Computed values

Task: estimate the transition-state theory on rev-vdW-DF2//r2SCAN+rVV10 (no better than guessing on published processes) result for the initial uptake of tricarbonyl(cycloheptatriene)molybdenum after the inhibitor 3-hexyne (100 Pa; a layer with a one-molecule gap in each cell wherever it stays) on clean W(110) vs. a-Si3N4, σ(NH2) = 4.3 nm⁻², σ(NH) = 4.3 nm⁻² (precursor supplied at 10 Pa) (remark: this method missed its lab check on sticking probabilities; first steps on ideal surfaces, not a film's selectivity; one patch of a glass that a learned potential made; the slab has a lower form; this approach missed its lab check on selectivity; uptake on W(110) is rough).
Answer: log10(R_W(110)/R_Si3N4) for uptake at 150 °C 8.9, log10(R_W(110)/R_Si3N4) for uptake at 250 °C 6.6 and log10(R_W(110)/R_Si3N4) for uptake at 350 °C 5.1